| compound | space group | functional | bulk modulus [GPa] |
|---|---|---|---|
| Co₂IrMo | Amm2 | r2SCAN | 261 |